MgAu5Al (P4/mmm, tetragonal), Au_Mg⁰, 28-atom supercell by HSE => density of states within about 0.4 eV of the Fermi level 0.269 states/eV per atom
SnGe2Si4C3 (Cm, monoclinic) by r²SCAN => density of states within about 0.4 eV of the Fermi level 0.136 states/eV per atom
Pt4S5Te3 (Pm), neutral S interstitial, 24-atom cell by rev-vdW-DF2 => density of states within about 0.4 eV of the Fermi level 0.214 states/eV per atom
perovskite LiNiH3, Va_Ni⁰, 40-atom supercell by HSE => density of states within about 0.4 eV of the Fermi level 0.114 states/eV per atom